First-principles data

PBEsol ΔSCF on r2SCAN+rVV10 geometries run on clean Al(111) surface, C atom (in C11H10Co2O5; bonded to 2 C and 2 Co) of the adsorbed product of the step CCTBA → CO* + C11H10Co2O5* (CCTBA dissociates at its Co-C bond), surface coverage 0.91 nm⁻² (remark: not checked against measurements; the product may have lower forms; a charge-transfer final state, so the main line may lie higher) finished: core-level C 1s binding-energy shift (relative to C bonded to 2 C and 2 Co in gaseous CCTBA, after adding the adsorbate-free surface's work function) = -1.99 eV
HSE06 ΔSCF on r2SCAN+rVV10 geometries run on β-Si3N4(0001) with 6.0 OH and 6.0 NH per nm², C atom (in C12H33HfN4; bonded to 3 H and N; C-N 1.45 Å; one of 3 alike) of reacted Hf(NEtMe)4 (turned into C12H33HfN4 (with H from the slab, on O)), coverage 0.67 per nm² (remark: not checked against measurements; the surface is metastable, as it has a lower form; other products may be lower) finished: core-level C 1s binding-energy shift (relative to C bonded to 3 H and N in gaseous Hf(NEtMe)4, a mean over 4 such atoms) = 0.11 eV
r2SCAN ΔSCF on HSE06 geometries run on SiO2/4H-SiC structure (polar faces) after nitridation, C atom (bonded to 1 H at 1.11 Å and 3 Si at 1.84 to 1.88 Å; bonded to the added H; 1.1 Å into the 4H-SiC from the interface at the C face (000-1) of 4H-SiC) at interstitial H (charge -1; 2.1 Å into the 4H-SiC from the interface at the C face (000-1) of 4H-SiC) in a stack (remark: atoms' shifts narrowly missed their lab check; one small model of the interface) finished: core-level C 1s binding-energy shift (relative to the same atom without the defect) = -2.79 eV
HSE06 ΔSCF on r2SCAN+rVV10 geometries run on α-cristobalite SiO2(101) slab terminated by 2.4 Me3SiO and 2.4 OH groups per nm² of surface, C atom (in a molecule with no bond to the surface; bonded to 2 H and 2 C) of intact adsorbed Si(nPr)(OMe)3, surface coverage 0.61 nm⁻² (remark: not checked against measurements; one of several forms of this termination) finished: core-level C 1s binding-energy shift (relative to C bonded to 2 H and 2 C in gaseous Si(nPr)(OMe)3) = -0.35 eV
PBEsol ΔSCF on r2SCAN+rVV10 geometries run on clean wurtzite ZnO(10-10), C atom (in C4H12NSi; bonded to 3 H and C; one of 2 alike) of the adsorbed product of the step SiH2(NEt2)2 → SiH2(NEt2)* + NEt2*, surface coverage 0.75 nm⁻² (remark: not checked against measurements; the product may have lower forms) finished: core-level C 1s binding-energy shift (relative to C bonded to 3 H and C in gaseous SiH2(NEt2)2) = 0.06 eV
r2SCAN ΔSCF on r2SCAN+rVV10 geometries run on Ru(0001)-(2×2) with 0.25 ML of O in hcp sites, C atom (in C8H20N2Si; bonded to 3 H and C; one of 4 alike) of reacted SiH2(NEt2)2 (split into C8H20N2Si (on O and Ru) and 2 × H (on Ru)), surface coverage 0.57 nm⁻² (remark: not checked against measurements; other products may be lower) finished: core-level C 1s binding-energy shift (relative to C bonded to 3 H and C in gaseous SiH2(NEt2)2, after adding the adsorbate-free surface's work function) = -0.21 eV, initial-state part of the C 1s shift (relative to C bonded to 3 H and C in gaseous SiH2(NEt2)2, after adding the adsorbate-free surface's work function) = 1.01 eV, final-state (screening) part of the C 1s shift (relative to C bonded to 3 H and C in gaseous SiH2(NEt2)2, after adding the adsorbate-free surface's work function) = -1.22 eV
r2SCAN ΔSCF on r2SCAN+rVV10 geometries run on clean GaN(10-10), C atom (bonded to O, and to N and Ga of the surface) of intact adsorbed CO, surface coverage 1.01 nm⁻² (remark: not checked against measurements) finished: core-level C 1s binding-energy shift (relative to C bonded to O in gaseous CO) = -4.83 eV, initial-state part of the C 1s shift (relative to C bonded to O in gaseous CO) = 0.12 eV, final-state (screening) part of the C 1s shift (relative to C bonded to O in gaseous CO) = -4.95 eV
HSE06 ΔSCF on r2SCAN+rVV10 geometries run on clean (-111)-oriented monoclinic HfO2 surface, C atom (in C6H18N3Sn; bonded to 3 H and N; C-N 1.45 Å) of the adsorbed product of the step Sn(NMe2)4 → Sn(NMe2)3* + NMe2*, surface coverage 0.76 nm⁻² (remark: not checked against measurements; the product may have lower forms) finished: core-level C 1s binding-energy shift (relative to C bonded to 3 H and N in gaseous Sn(NMe2)4) = -0.28 eV
r2SCAN ΔSCF on r2SCAN+rVV10 geometries run on am-InGaZnO4 with a surface OH concentration of 6.9 per nm², C atom (in C2H6GaO; bonded to 3 H and C) of the adsorbed product of the step O-GaEt2* + H2O → O-GaEt(OH)* + C2H6 (earlier: GaEt3 binds at O-H and loses Et as C2H6), surface coverage 0.86 nm⁻² (remark: not checked against measurements; one small patch, and a learned potential made the glass; the surface is metastable, as it has a lower form; the product may have lower forms) finished: core-level C 1s binding-energy shift (relative to C bonded to 3 H and C in gaseous GaEt3) = -0.76 eV, initial-state part of the C 1s shift (relative to C bonded to 3 H and C in gaseous GaEt3) = -0.05 eV
HSE06 ΔSCF on r2SCAN+rVV10 geometries run on am-Al2O3 with a surface OH concentration of 7.2 per nm², C atom (bonded to 3 H and N; one of 6 alike) of intact adsorbed ZrCp(NMe2)3, surface coverage 0.45 nm⁻² (remark: not checked against measurements; one small patch, and a learned potential made the glass; the surface is metastable, as it has a lower form; at best metastable, as a reacted form is lower; a bond of the surface opens) finished: core-level C 1s binding-energy shift (relative to C bonded to 3 H and N in gaseous ZrCp(NMe2)3) = 0.04 eV
HSE06 ΔSCF on r2SCAN+rVV10 geometries run on bare Si(111), with adatoms and rest atoms (2×2), C atom (in C5H7O2; bonded to O and 2 C; one of 2 alike) of reacted acetylacetone (enol) (split into C5H7O2 (on Si) and H (on Si)), coverage 0.65 per nm² (remark: not checked against measurements; the real surface's full reconstruction is left out; other products may be lower; less sure, as electrons probably drifted into a level that the hole pulls down) finished: core-level C 1s binding-energy shift (relative to C bonded to O and 2 C in gaseous Hacac, C-O 1.25 Å, C-C 1.43 to 1.50 Å) = -1.69 eV
PBEsol ΔSCF on r2SCAN+rVV10 geometries run on hydroxylated m-ZrO2(-111) slab with 4.5 bridge-bonded OH per nm² of surface, C atom (bonded to H, 2 C and Zr; one of 2 alike) of intact adsorbed ZrCp(NMe2)3, surface coverage 0.75 nm⁻² (remark: not checked against measurements; partly dissociated, with a bond stretched by over 18%; a bond of the surface opens) finished: core-level C 1s binding-energy shift (relative to C bonded to H, 2 C and Zr in gaseous ZrCp(NMe2)3) = -1.48 eV
all-electron r2SCAN ΔSCF on r2SCAN+rVV10 geometries run on gaseous tetrahydrofuran (THF), C atom (bonded to 2 H and 2 C; one of 2 alike), molecule in vacuo finished: core-level C 1s binding-energy shift (relative to C bonded to 4 H in gaseous CH4) = -0.04 eV
HSE06 ΔSCF on r2SCAN+rVV10 geometries run on am-Ta2O5 with a surface OH concentration of 4.7 per nm², C atom (in C8H26HfN4; bonded to 3 H and N; C-N 1.45 Å; one of 7 alike) of reacted Hf(NMe2)4 (turned into C8H26HfN4 (with H2 from the slab, on O)), surface coverage 0.79 nm⁻² (remark: not checked against measurements; one small patch, and a learned potential made the glass; the surface is metastable, as it has a lower form; other products may be lower) finished: core-level C 1s binding-energy shift (relative to C bonded to 3 H and N in gaseous Hf(NMe2)4, a mean over 8 such atoms) = -0.06 eV
HSE06 ΔSCF on r2SCAN+rVV10 geometries run on clean AlN(10-10), C atom (bonded to H and 2 C, and to Al of the surface; C-C 1.41 to 1.48 Å, C-surface Al 2.14 Å) of adsorbed Pt(MeCp)Me3 (with a ligand detached from its metal), surface coverage 1.08 nm⁻² (remark: not checked against measurements; partly dissociated, with a bond stretched by over 18%) finished: core-level C 1s binding-energy shift (relative to C bonded to H, 2 C and Pt in gaseous Pt(MeCp)Me3, 1.41, 1.43 and 2.33 Å from its heavy neighbours) = -1.24 eV
r2SCAN ΔSCF on r2SCAN+rVV10 geometries run on pristine C54 TiSi2(001), C atom (bonded to 3 H and N; C-N 1.43 Å) of intact adsorbed W(NtBu)2(NMe2)2, surface coverage 0.64 nm⁻² (remark: not checked against measurements; the thin slab distorts; the surface is metastable, as it has a lower form; partly dissociated, with a bond stretched by over 18%; a bond of the surface opens) finished: core-level C 1s binding-energy shift (relative to C bonded to 3 H and N in gaseous W(NtBu)2(NMe2)2, after adding the adsorbate-free surface's work function) = -1.53 eV, initial-state part of the C 1s shift (relative to C bonded to 3 H and N in gaseous W(NtBu)2(NMe2)2, after adding the adsorbate-free surface's work function) = 0.74 eV, final-state (screening) part of the C 1s shift (relative to C bonded to 3 H and N in gaseous W(NtBu)2(NMe2)2, after adding the adsorbate-free surface's work function) = -2.27 eV